Computed values

An O atom (bonded to 1 In, 1 Ga and 1 Zn; 3.93 Å from the defect) at an O vacancy holding one H (charge -1; as H on metal; the missing O was bonded to 1 In, 1 Ga and 2 Zn; nearest metals Zn at 1.9 Å, Ga at 1.9 Å, In at 2.3 Å, Zn at 2.4 Å and Ga at 3.5 Å) in InGaZnO4 in a low-density amorphous state at 5.53 g/cm³ was studied in r2SCAN (remark: such values missed their lab check; a learned potential made the glass; it may ionize in a larger cell; metals trap two of the electrons, and in HSE06 such forms are almost never as stable as charge +1; the sign means little, as η is near 1), where its C_Q (e²qQ/h) of ¹⁷O equals -3.67 MHz and its quadrupolar asymmetry parameter ηQ equals 0.98.
Within transition-state theory on ωB97M-V//r2SCAN+rVV10, methanethiol adsorbed on SiOCH model surface of methylated a-SiO2 (2.8 Si-CH3/nm², 1.4 OH/nm²) (1.45 nm² cell) (remark: not checked against measurements; one patch of a glass that a learned potential made; the slab may have a lower form) is found to have an Arrhenius activation energy of molecular desorption at 250 °C of 0.43 eV, a log10 of the first-order rate constant for molecular desorption in s⁻¹ at 150 °C of 10.4, a log10 of the first-order rate constant for molecular desorption in s⁻¹ at 250 °C of 11.4, a log10 of the first-order rate constant for molecular desorption in s⁻¹ at 350 °C of 12.1 and a log10 of the first-order rate constant for molecular desorption in s⁻¹ at 450 °C of 12.5.